According to LAK on r2SCAN geometries, a Zn atom (bonded to 5 O; 3.51 Å from the defect) at an O vacancy (charge +2; the missing O was bonded to 1 Ga and 2 Zn; nearest metals Zn at 2.3 Å, Zn at 2.4 Å, Ga at 2.5 Å, Zn at 2.9 Å and Ga at 3.0 Å) in amorphous In-Ga-Zn-O (In:Ga:Zn = 1:3:6) (remark: such values missed their lab check; a learned potential made the glass) has a nuclear quadrupole coupling constant C_Q of ⁶⁷Zn of -24.2 MHz.
At the DFT-r2SCAN level, a Zn atom (bonded to 4 O at 1.94 to 2.02 Å) in amorphous Ga-Zn oxide (Ga:Zn = 1:2) (defect-free, quenched sample 4) (remark: such values missed their lab check; a learned potential made the glass; the sign means little, as η is near 1) shows a nuclear quadrupole coupling constant C_Q of ⁶⁷Zn of 15.4 MHz and a ηQ of 0.95.
At the LAK on r2SCAN geometries level, a Zn atom (bonded to 4 O; 3.25 Å from the defect) at interstitial H (charge +1; as a hydroxyl; nearest metals Zn at 2.6 Å, In at 2.6 Å, In at 2.7 Å, In at 2.7 Å and In at 2.8 Å) in amorphous In-Ga-Zn oxide (In:Ga:Zn = 5:1:3) (remark: such values missed their lab check; a learned potential made the glass) shows a nuclear quadrupole coupling constant C_Q of ⁶⁷Zn of -18.0 MHz.
At the HSE06 on r2SCAN geometries level, a Zn atom (bonded to 4 O; 2.19 Å from the defect) at an O vacancy (charge 0; the missing O was bonded to 1 In, 1 Ga and 1 Zn; nearest metals In at 1.8 Å, Ga at 2.0 Å, Zn at 2.2 Å, In at 3.3 Å and In at 3.5 Å) in amorphous In-Ga-Zn-O (In:Ga:Zn = 2:3:1) (remark: such values missed their lab check; a learned potential made the glass; includes a lasting rearrangement of the glass) shows a nuclear quadrupole coupling constant C_Q of ⁶⁷Zn of -15.7 MHz.
According to DFT-r2SCAN, a Zn atom (neighbours O at 1.86, 1.90, 1.99 and 2.21 Å; nearest metal Zn at 2.68 Å; 2.4 Å from the defect) at interstitial H (charge +1; as a hydroxyl; nearest metals Zn at 2.4 Å, Zn at 2.4 Å, Zn at 2.4 Å, Zn at 2.7 Å and Ga at 2.7 Å) in a-GaZnO (Ga:Zn = 1:1) (remark: such values missed their lab check; a learned potential made the glass) has a nuclear quadrupole coupling constant C_Q of ⁶⁷Zn of 32.9 MHz and a ηQ of 0.46.
At the HSE06 on r2SCAN geometries level, a Zn atom (bonded to 4 O; 3.94 Å from the defect) at an O vacancy (charge 0; the missing O was bonded to 4 Zn; nearest metals Zn at 1.2 Å, Zn at 1.5 Å, Zn at 2.6 Å, Zn at 3.0 Å and Zn at 3.0 Å) in a-InZnO (In:Zn = 1:3) (remark: such values missed their lab check; a learned potential made the glass; it may ionize in a larger cell; includes a lasting rearrangement of the glass) shows a nuclear quadrupole coupling constant C_Q of ⁶⁷Zn of -13.1 MHz.
According to DFT-r2SCAN, a Zn atom (bonded to 4 O; 3.92 Å from the defect) at an O vacancy with one H 2.3 Å away (charge +1; as H on metal; the missing O was bonded to 1 In, 1 Ga and 2 Zn; the metals nearest to the vacant site are Ga at 2.0 Å, Zn at 2.2 Å, Zn at 2.4 Å, In at 3.0 Å and Ga at 3.1 Å) in amorphous InGaZnO4 (remark: such values missed their lab check; a learned potential made the glass) has a nuclear quadrupole coupling constant C_Q of ⁶⁷Zn of 27.8 MHz and a ηQ of 0.20.
According to HSE06 on r2SCAN geometries, a Zn atom (bonded to 5 O at 2.01 to 2.17 Å) in amorphous In-Ga-Zn-O (In:Ga:Zn = 5:1:6) (quenched structure 6, no defects) (remark: such values missed their lab check; a learned potential made the glass) has a nuclear quadrupole coupling constant C_Q of ⁶⁷Zn of 14.9 MHz.
At the LAK on r2SCAN geometries level, a Zn atom (bonded to 4 O; 3.08 Å from the defect) at an O vacancy with one H 4.0 Å away (charge -1; as H on metal; the missing O was bonded to 4 Zn; the metals nearest to the vacant site are In at 1.9 Å, Zn at 2.0 Å, Zn at 2.0 Å, Zn at 2.0 Å and In at 3.2 Å) in amorphous In-Zn oxide (In:Zn = 1:5) (remark: such values missed their lab check; a learned potential made the glass; it may ionize in a larger cell; metals trap two of the electrons, and in HSE06 such forms are almost never as stable as charge +1) shows a nuclear quadrupole coupling constant C_Q of ⁶⁷Zn of -27.2 MHz.
According to HSE06 on r2SCAN geometries, a Zn atom (bonded to 4 O; 3.52 Å from the defect) at an O vacancy (charge +2; the missing O was bonded to 2 Ga and 1 Zn; nearest metals Zn at 2.2 Å, Ga at 2.7 Å, Ga at 3.3 Å, Ga at 3.5 Å and Zn at 3.5 Å) in a-GaZnO (Ga:Zn = 2:1) (remark: such values missed their lab check; a learned potential made the glass) has a nuclear quadrupole coupling constant C_Q of ⁶⁷Zn of -11.0 MHz.
At the HSE06 on r2SCAN geometries level, a Zn atom (bonded to 3 O and 1 H; to 4 O without the defect; 1.94 Å from the defect) at an O vacancy holding one H (charge -1; as H on metal; the missing O was bonded to 4 Zn; nearest metals Zn at 1.7 Å, Zn at 1.7 Å, Zn at 1.9 Å, Zn at 2.3 Å and Zn at 3.2 Å) in a-InZnO (In:Zn = 1:2) (remark: such values missed their lab check; a learned potential made the glass; it may ionize in a larger cell; metals trap two of the electrons, and in HSE06 such forms are almost never as stable as charge +1) shows a nuclear quadrupole coupling constant C_Q of ⁶⁷Zn of -20.0 MHz.
According to DFT-r2SCAN, a Zn atom (bonded to 4 O at 1.90 to 2.07 Å) (the lower in coupling of 2 such) in a-GaZnO (Ga:Zn = 1:5) (quenched structure 3, no defects) (remark: such values missed their lab check; a learned potential made the glass) has a nuclear quadrupole coupling constant C_Q of ⁶⁷Zn of 21.9 MHz and a ηQ of 0.47.
At the HSE06 on r2SCAN geometries level, a Zn atom (bonded to 4 O; 3.69 Å from the defect) at interstitial H (charge -1; as a hydroxyl; nearest metals Ga at 2.3 Å, In at 2.5 Å, Ga at 2.5 Å, In at 2.6 Å and In at 2.9 Å) in amorphous In-Ga-Zn-O (In:Ga:Zn = 3:2:1) (remark: such values missed their lab check; a learned potential made the glass; metals trap two of the electrons, and in HSE06 such forms are almost never as stable as charge +1; includes a lasting rearrangement of the glass) shows a nuclear quadrupole coupling constant C_Q of ⁶⁷Zn of -8.8 MHz.
According to DFT-r2SCAN, a Zn atom (bonded to 4 O at 1.96 to 2.00 Å) (the lower in coupling of 2 such) in amorphous In-Ga-Zn-O (In:Ga:Zn = 1:4:1) (quenched structure 3, no defects) (remark: such values missed their lab check; a learned potential made the glass) has a nuclear quadrupole coupling constant C_Q of ⁶⁷Zn of 17.9 MHz and a ηQ of 0.88.
According to LAK on r2SCAN geometries, a Zn atom (bonded to 4 O; 3.17 Å from the defect) at interstitial H (charge -1; as H on metal; nearest metals Zn at 1.9 Å, In at 1.9 Å, Zn at 2.2 Å, Zn at 2.5 Å and Zn at 3.2 Å) in amorphous In-Ga-Zn-O (In:Ga:Zn = 1:1:4) (remark: such values missed their lab check; a learned potential made the glass; usually not the lowest form at this charge; includes a lasting rearrangement of the glass; the sign means little, as η is near 1) has a nuclear quadrupole coupling constant C_Q of ⁶⁷Zn of -15.2 MHz.
At the LAK on r2SCAN geometries level, a Zn atom (neighbours O at 1.91, 2.03 and 2.05 Å; H at 1.67 Å; nearest metal Zn at 2.84 Å; 1.67 Å from the defect) at interstitial H (charge -1; as H on metal; nearest metals Zn at 1.7 Å, In at 2.1 Å, In at 3.0 Å, Zn at 3.3 Å and In at 3.9 Å) in a-InZnO (In:Zn = 2:1) (remark: such values missed their lab check; a learned potential made the glass; usually not the lowest form at this charge) shows a nuclear quadrupole coupling constant C_Q of ⁶⁷Zn of -19.6 MHz and a ηQ of 0.79.
At the HSE06 on r2SCAN geometries level, a Zn atom (bonded to 4 O at 1.94 to 2.09 Å) in amorphous In-Ga-Zn-O (In:Ga:Zn = 2:1:2) (quenched structure 5, no defects) (remark: such values missed their lab check; a learned potential made the glass) shows a nuclear quadrupole coupling constant C_Q of ⁶⁷Zn of 19.7 MHz.
According to HSE06 on r2SCAN geometries, a Zn atom (bonded to 4 O; 2.79 Å from the defect) at an O vacancy holding one H (charge -1; as H on metal; the missing O was bonded to 3 In and 1 Ga; nearest metals Ga at 1.6 Å, In at 1.8 Å, In at 2.3 Å, In at 2.7 Å and In at 3.4 Å) in amorphous In-Ga-Zn-O (In:Ga:Zn = 3:1:1) (remark: such values missed their lab check; a learned potential made the glass; metals trap two of the electrons, and in HSE06 such forms are almost never as stable as charge +1) has a nuclear quadrupole coupling constant C_Q of ⁶⁷Zn of -31.2 MHz.
At the LAK on r2SCAN geometries level, a Zn atom (bonded to 4 O; 3.17 Å from the defect) at an O vacancy with one H 2.6 Å away (charge -1; as H on metal; the missing O was bonded to 3 In; the metals nearest to the vacant site are In at 1.9 Å, In at 2.2 Å, In at 2.3 Å, In at 2.9 Å and Zn at 3.2 Å) in amorphous In-Ga-Zn oxide (In:Ga:Zn = 10:1:1) (remark: such values missed their lab check; a learned potential made the glass; it may ionize in a larger cell; metals trap two of the electrons, and in HSE06 such forms are almost never as stable as charge +1) shows a nuclear quadrupole coupling constant C_Q of ⁶⁷Zn of -18.2 MHz.
At the HSE06 on r2SCAN geometries level, a Zn atom (bonded to 4 O; 3.53 Å from the defect) at an O vacancy holding one H (charge -1; as H on metal; the missing O was bonded to 1 In, 1 Ga and 2 Zn; nearest metals In at 2.0 Å, Zn at 2.0 Å, Zn at 2.1 Å, Ga at 2.2 Å and Zn at 3.4 Å) in amorphous In-Ga-Zn-O (In:Ga:Zn = 1:1:2) (remark: such values missed their lab check; a learned potential made the glass; metals trap two of the electrons, and in HSE06 such forms are almost never as stable as charge +1; the sign means little, as η is near 1) shows a nuclear quadrupole coupling constant C_Q of ⁶⁷Zn of -12.4 MHz.
According to HSE06 on r2SCAN geometries, a Zn atom (bonded to 4 O; 3.33 Å from the defect) at an O vacancy (charge 0; the missing O was bonded to 1 In and 2 Zn; nearest metals Zn at 1.2 Å, In at 1.8 Å, Zn at 2.5 Å, Zn at 3.3 Å and Zn at 3.3 Å) in amorphous In-Ga-Zn-O (In:Ga:Zn = 2:1:3) (remark: such values missed their lab check; a learned potential made the glass) has a nuclear quadrupole coupling constant C_Q of ⁶⁷Zn of -29.1 MHz.
According to LAK on r2SCAN geometries, a Zn atom (bonded to 4 O; 2.59 Å from the defect) at an O vacancy holding two H (charge +2; as one H on metal and a hydroxyl; the missing O was bonded to 3 In and 1 Zn; nearest metals Zn at 1.8 Å, In at 2.2 Å, In at 2.3 Å, In at 2.8 Å and In at 3.0 Å) in a-InZnO (In:Zn = 1:1) (remark: such values missed their lab check; a learned potential made the glass) has a nuclear quadrupole coupling constant C_Q of ⁶⁷Zn of 17.3 MHz.
At the DFT-r2SCAN level, a Zn atom (bonded to 4 O; 2.43 Å from the defect) at interstitial H (charge -1; as a hydroxyl; nearest metals Zn at 2.4 Å, Ga at 2.4 Å, In at 2.7 Å, Zn at 2.8 Å and Zn at 2.8 Å) in amorphous In-Ga-Zn-O (In:Ga:Zn = 1:3:2) (remark: such values missed their lab check; a learned potential made the glass; metals trap two of the electrons, and in HSE06 such forms are almost never as stable as charge +1) shows a nuclear quadrupole coupling constant C_Q of ⁶⁷Zn of -28.8 MHz and a ηQ of 0.34.
According to DFT-r2SCAN, a Zn atom (bonded to 3 O and 1 H; to 4 O without the defect; 1.88 Å from the defect) at an O vacancy holding two H (charge +2; as one H on metal and a hydroxyl; the missing O was bonded to 1 In and 2 Zn; nearest metals Zn at 1.9 Å, Zn at 2.0 Å, In at 2.1 Å, In at 3.3 Å and Ga at 3.4 Å) in amorphous In-Ga-Zn oxide (In:Ga:Zn = 3:1:2) (remark: such values missed their lab check; a learned potential made the glass) has a nuclear quadrupole coupling constant C_Q of ⁶⁷Zn of 19.0 MHz and a ηQ of 0.79.